Simulation summary

At the r2SCAN ΔSCF on HSE06 geometries level, an N atom (bonded to 2 Si at 1.66 to 1.70 Å and 1 As at 2.04 Å; bonded to the added As; 1.8 Å into the amorphous Si3N4 from the interface) at a Si dangling bond (backed by two N and one O) with As in place of the Si (charge 0; 0.4 Å into the amorphous Si3N4 from the interface) in a stack of SiO2 on Si3N4 (remark: atoms' shifts narrowly missed their lab check; one small model of the interface) shows a core-level N 1s binding-energy shift (relative to the same atom without the defect) of -0.32 eV.